First-principles data

- Au1 In1 O1 in No. 123: GGA-PBEsol (remark: doubtful) mean distance to the nearest neighbour 2.324 Å, lattice constant a 3.334 Å, lattice constant c 4.616 Å, mean distance from the Au site to its 4 nearest neighbours 2.357 Å